DFT results

CuPt-ordered Ga₀.₅Al₀.₅As (011̄8) surface, outermost layer GaAlAs₂, subsurface GaAlAs₂, from the bulk band edges; DFT (r2SCAN); ionisation energy 5.32 eV
TaRuAs (111) surface (space group F4̄3m), outermost layer As, subsurface Ru, from the bulk band edges; DFT (r2SCAN); ionisation energy 5.34 eV
K₃Nb₃O₆(BO₃)₂ (101̄1) surface (space group P6̄2m), outermost layer half a plane of NbO, subsurface K, from the bulk band edges; DFT (r2SCAN); ionisation energy 5.72 eV
Ti₃SnO₈ (100) surface (space group P2), outermost layer 2 O, subsurface TiSn, from the bulk band edges; hybrid DFT (HSE06); ionisation energy 9.03 eV
GaAsO4 (space group C2221), (011) surface, ending in half a plane of O over O, from the bulk band edges; DFT (r2SCAN); ionisation energy 9.52 eV
Gd₂Ge₂O₇ (110) surface (space group C2/m), outermost layer 2 O, subsurface Gd, from the bulk band edges; hybrid DFT (HSE06); ionisation energy 7.81 eV
Hf₂Pd₂InBi (101) surface (space group I4̄2d), outermost layer half a plane of Pd, subsurface HfBi, Pd and HfIn, from the bulk band edges; hybrid DFT (HSE06); ionisation energy 4.09 eV
orthorhombic BiF₃ (010) surface, outermost layer F, subsurface BiF, from the bulk band edges; hybrid DFT (HSE06); ionisation energy 9.30 eV
SrLaCuSe₃ (001) surface (space group Cmcm), outermost layer half a plane of SrCuSe, subsurface Se, from the bulk band edges; r²SCAN+rVV10; ionisation energy 5.19 eV
CaCrO4 (space group I41/amd), (101) surface, ending in Ca over 2 O, from the bulk band edges; DFT (r2SCAN); ionisation energy 6.17 eV
Sr₃Sn₂O₇ (100) surface (space group Cmcm), outermost layer O, subsurface Sr, from the bulk band edges; DFT (r2SCAN); ionisation energy 4.66 eV
BeO (101̄0) surface (space group P6₃/m), outermost layer BeO, subsurface Be, from the bulk band edges; hybrid DFT (HSE06); ionisation energy 8.47 eV
BaCdSbF (102) surface (space group P4/nmm), outermost layer CdF, subsurface Sb, from the bulk band edges; hybrid DFT (HSE06); ionisation energy 3.71 eV
ordered CuGaTe₀.₅Se₁.₅ (110) surface (space group C2), outermost layer Te, subsurface Ga, from the bulk band edges; hybrid DFT (HSE06); ionisation energy 5.34 eV
CuAu-ordered In₀.₅Al₀.₅As (112) surface (space group P4̄m2), outermost layer As, subsurface InAl, from the bulk band edges; hybrid DFT (HSE06); ionisation energy 5.41 eV
Sr₂Ga₂S₅ (010) surface (space group Pbca), outermost layer S, subsurface S and 2 Sr, from the bulk band edges; hybrid DFT (HSE06); ionisation energy 5.67 eV
ZnS (space group P63mc), (10-10) surface, ending in Zn5S5 over Zn6S6, from the bulk band edges; hybrid DFT (HSE06); ionisation energy 7.00 eV [experimental value: ZnS (phase not stated): ionisation energy = 7.5 eV]
ZnSO₄ (112) surface (space group Cmcm), outermost layer O, subsurface O, from the bulk band edges; hybrid DFT (HSE06); ionisation energy 9.37 eV
C₃H₄KN₃OS₃ (101) surface (space group P1̄), outermost layer KH, subsurface 2 O, S, H and KC₆H₆N₅S₂, from the bulk band edges; hybrid DFT (HSE06); ionisation energy 6.05 eV
Rb₂CrF₅ (100) surface (space group Pnma), outermost layer Rb (out of RbCr), subsurface 2 F, F, Cr (out of RbCr), Rb₂F₄ and RbCr, from the bulk band edges; hybrid DFT (HSE06); ionisation energy 6.96 eV
MnSeO4·5H2O (space group P-1), (100) surface, ending in O over H and SeO2H2, from the bulk band edges; r²SCAN+U+rVV10; ionisation energy 6.63 eV
Mg₇NiO₈ (201) surface (space group P4/mmm), outermost layer half a plane of Mg₂O₂, subsurface Mg₂O₂ and MgNiO₂, from the bulk band edges; r²SCAN+U; ionisation energy 5.18 eV
Ca2Ga2O5 (space group Ima2), (110) surface, ending in half a plane of Ga over CaO, from the bulk band edges; hybrid DFT (HSE06); ionisation energy 6.26 eV
Sr₂MnSb₂ (100) surface (space group Pnma), outermost layer half a plane of Sb, subsurface 2 Sb and Mn, from the bulk band edges; r²SCAN+rVV10; ionisation energy 4.87 eV